DFT results

HfSb (space group P213) by PET-OMat-S (machine-learned potential) → E_f -0.5 eV atom⁻¹
CaScZnGa (space group F-43m), (110) surface, 12.2 Å film by DFT-r2SCAN → surface formation energy 0.9 J m-2
Ga2Al4AsSb5 (space group C2) by SOGGA → computed largest gap near EF 0.664 eV, computed electronic gap between occupied and empty levels 0.664 eV
HfPd3Te7Se (space group P3m1), Br dopant on a Te site (site 2 of 7), 1 of 21 replaced by optB88-vdW (remark: doubtful: it includes the strain energy of another functional's geometry) → substitutional energy -1.0 eV
CrAl8 (space group I4/mmm) by r2SCAN+rVV10 → density of electronic states g(E) within roughly 0.2 eV on either side of the Fermi level 0.464 states/eV per atom, electron spin polarization in an energy window around EF 5.43 %, largest local spin magnetic moment μ_spin 3.077 μB
Co2CuAl3 (space group P4/mmm), (101) facet, slab thickness = 5.4 Å by PBEsol+SOC → work function φ 4.3 eV
CrAl2 (space group Cmcm), neutral missing Al atom (next to 10 Al and 4 Cr), chromium-rich, 48 atoms/cell by BEEF-vdW (remark: doubtful: it includes the strain energy of another functional's geometry) → formation enthalpy 1.0 eV
WSTe (space group P-6m2), neutral interstitial H atom, 24-atom simulation cell by DFT-r2SCAN (remark: doubtful: the moment doesn't fit the electron count, so bands are partly filled on this k-mesh) → total magnetization of the cell 0.625 μB, largest local spin magnetic moment μ_spin 0.091 μB